Simulation summary

compound  symmetry  functional  result  experiment
rhombohedral NaAgIn2S4  R-3m  r²SCAN+rVV10  D_calc 5.04 g/cm3; decomposition energy ΔE_d (compound minus competing phases) 2 meV per atom; atomization energy per atom 3.57 eV atom⁻¹  -
monoclinic NH4PBr4  P21  r²SCAN+D4  magnetic moment 0.00 μ_B/atom  -
tetragonal AgRe2O8  P-4m2  r²SCAN  magnetic moment 0.00 μ_B/atom  -
LiCl  P63mc  r²SCAN  ion-clamped dielectric constant (r²SCAN) 2.39  LiCl (Fm-3m): electronic permittivity = 2.75 (optical)